Calculated properties

## clean rhodium (111) surface, ordered monolayer of the carboxylic acid C12H25NO2 (R-COOH → RCOO* + ½ H2, R = 11-aminoundecyl), 5.36 molecules per square nanometre, with 1 in the computational cell
optB88-vdW on rev-vdW-DF2 geometries results
remark: not checked against measurements
average reaction energy per adsorbate (uncoated surface and gas as reference, negative = favourable): -2.25 eV

## clean monoclinic ZrO$_{2}$(001), ordered monolayer of the amine C6H7N (R-NH2 → RNH2*, R = phenyl), 2.48 molecules per square nanometre, with 2 in the computational cell
r2SCAN+rVV10 on rev-vdW-DF2 geometries results
remark: not checked against measurements; the surface may rebuild to a lower form; includes a rearrangement of the surface
average reaction energy per adsorbate (uncoated surface and gas as reference, negative = favourable): -1.78 eV

## clean silver (111) surface, ordered monolayer of the phosphonic acid C7H9O3P (R-PO(OH)2 → RPO3H* + ½ H2, R = benzyl), 4.63 molecules per square nanometre, with 2 in the computational cell
rev-vdW-DF2 results
remark: not checked against measurements
average reaction energy per adsorbate (uncoated surface and gas as reference, negative = favourable): -1.48 eV
reaction energy per unit area relative to the uncoated surface and gas-phase molecules (negative = favorable): -6.9 eV/nm²
WF of the uncoated surface: 4.78 eV

## bare (10-10)-oriented GaN surface, ordered monolayer of the phosphonic acid C11H23O3P (R-PO(OH)2 → RPO3H* + H*, R = undec-10-enyl, H* on a surface anion), 4.06 molecules per square nanometre, with 2 in the computational cell
BEEF-vdW on rev-vdW-DF2 geometries results
remark: not checked against measurements; protons moved, so the layer isn't quite the equation's product
average reaction energy per adsorbate (uncoated surface and gas as reference, negative = favourable): -4.61 eV

## bare tetragonal SrTiO3(001), SrO-ended, ordered monolayer of the phosphonic acid C6H7O3P (R-PO(OH)2 → RPO3H* + H*, R = phenyl, H* on a surface anion), 2.2 molecules per nm², 2 per cell
BEEF-vdW on rev-vdW-DF2 geometries results
remark: not checked against measurements; protons moved, so the layer isn't quite the equation's product; includes a rearrangement of the surface
average reaction energy per adsorbate (uncoated surface and gas as reference, negative = favourable): -3.42 eV

## bare anatase TiO2(101), ordered monolayer of the carboxylic acid C8H8O2 (R-COOH → RCOO* + H*, R = benzyl, H* on a surface anion), 5.17 molecules per nm², 2 per cell
r2SCAN+rVV10 on rev-vdW-DF2 geometries results
remark: not checked against measurements
average reaction energy per adsorbate (uncoated surface and gas as reference, negative = favourable): -1.58 eV

## unpassivated (110) face of rutile-structured SnO$_{2}$, ordered monolayer of the amine C12H27N (R-NH2 → RNH2*, R = dodecyl), 3.11 molecules per square nanometre, with 2 in the computational cell
r2SCAN+rVV10 on rev-vdW-DF2 geometries results
remark: not checked against measurements; sensitive to the slab's thickness
average reaction energy per adsorbate (uncoated surface and gas as reference, negative = favourable): -2.89 eV

## bare (100)-oriented TiC surface, ordered monolayer of the carboxylic acid C5H10O2 (R-COOH → RCOO* + ½ H2, R = butyl), 4.29 molecules per square nanometre, with 2 in the computational cell
BEEF-vdW on rev-vdW-DF2 geometries results
remark: not checked against measurements
average reaction energy per adsorbate (uncoated surface and gas as reference, negative = favourable): -0.98 eV
WF of the uncoated surface: 4.65 eV

## bare WC(0001), ending in W, ordered monolayer of the carboxylic acid C11H5F17O2 (R-COOH → RCOO* + ½ H2, R = 1H,1H,2H,2H-perfluorodecyl), 3.42 molecules per square nanometre, with 1 in the computational cell
rev-vdW-DF2 results
remark: not checked against measurements; a carboxylate has bent over, and binds through its carbon too
average reaction energy per adsorbate (uncoated surface and gas as reference, negative = favourable): -2.48 eV
reaction energy per unit area relative to the uncoated surface and gas-phase molecules (negative = favorable): -8.5 eV/nm²

## hexagonal 4H-SiC(0001) with one OH per top-layer Si, ordered monolayer of the aminosilane C8H21NSi (O-H* + R-SiMe2(NMe2) → O-SiMe2R* + HNMe2, R = butyl), 3.05 molecules per square nanometre, with 1 in the computational cell
rev-vdW-DF2 results
remark: not checked against measurements; on the hexagonally stacked one of this polytype's two terraces; the reference surface relaxed to a lower form
average reaction energy per adsorbate (uncoated surface and gas as reference, negative = favourable): -0.37 eV
reaction energy per unit area relative to the uncoated surface and gas-phase molecules (negative = favorable): -1.1 eV/nm²

## hydroxylated monoclinic HfO2(-111), with 2.3 terminal OH and 2.3 bridging OH per nm², ordered monolayer of the aminosilane C8H21NSi (O-H* + R-SiMe2(NMe2) → O-SiMe2R* + HNMe2, R = butyl), 2.29 molecules per nm², 1 per cell
r2SCAN+rVV10 on rev-vdW-DF2 geometries results
remark: not checked against measurements
average reaction energy per adsorbate (uncoated surface and gas as reference, negative = favourable): -1.27 eV

## bare (110)-oriented NiAl surface, ordered monolayer of the sulfonic acid C18H38O3S (R-SO3H → RSO3* + ½ H2, R = octadecyl), 3.46 molecules per square nanometre, with 2 in the computational cell
r2SCAN+rVV10 on rev-vdW-DF2 geometries results
remark: not checked against measurements
average reaction energy per adsorbate (uncoated surface and gas as reference, negative = favourable): -3.29 eV
WF of the uncoated surface: 4.88 eV

## bare (100)-oriented MgO surface, ordered monolayer of the phosphonic acid C4H11O3P (R-PO(OH)2 → RPO3H* + H*, R = butyl, H* on a surface anion), 4.55 molecules per square nanometre, with 2 in the computational cell
BEEF-vdW on rev-vdW-DF2 geometries results
remark: not checked against measurements; protons moved, so the layer isn't quite the equation's product; the molecules pull a cation off the surface, and may etch it
average reaction energy per adsorbate (uncoated surface and gas as reference, negative = favourable): -2.38 eV

## clean copper (100) surface, ordered monolayer of the alkyne C8H6 (R-C≡CH → RCC* + ½ H2, R = phenyl), 3.94 molecules per square nanometre, with 2 in the computational cell
BEEF-vdW on rev-vdW-DF2 geometries results
remark: not checked against measurements
average reaction energy per adsorbate (uncoated surface and gas as reference, negative = favourable): -0.85 eV
WF of the uncoated surface: 4.77 eV

## bare (100)-oriented TiN surface, ordered monolayer of the sulfonic acid C10H5F17O3S (R-SO3H → RSO3* + ½ H2, R = 1H,1H,2H,2H-perfluorodecyl), 3.74 molecules per square nanometre, with 2 in the computational cell
rev-vdW-DF2 results
remark: not checked against measurements
average reaction energy per adsorbate (uncoated surface and gas as reference, negative = favourable): -3.36 eV
reaction energy per unit area relative to the uncoated surface and gas-phase molecules (negative = favorable): -12.6 eV/nm²
WF of the uncoated surface: 3.18 eV

## bare Al(111), ordered monolayer of the phosphonic acid C11H26NO3P (R-PO(OH)2 → RPO3H* + ½ H2, R = 11-aminoundecyl), 4.84 molecules per nm², 1 per cell
r2SCAN+rVV10 on rev-vdW-DF2 geometries results
remark: not checked against measurements; a thicker slab binds a little more weakly
average reaction energy per adsorbate (uncoated surface and gas as reference, negative = favourable): -3.45 eV